First-principles data

thallium tin triiodide [R3̄]; hybrid DFT (HSE06); volume 48.1 Å^3/atom
RhLiTe$_{2}$ [P$\bar{3}$m1]; PET-MAD-S 1.6 (machine-learned potential); volume 21.6 Å^3/atom
F [C2/m], at 3 GPa; r2SCAN+D3(BJ) (remark: doubtful); volume 11.6 Å^3/atom
Ga$_{2}$BAs$_{3}$ [I$\bar{4}$m2], ε$_{biax}$ = +1.5% in the (001) plane; DFT (r2SCAN); volume 19.9 Å^3/atom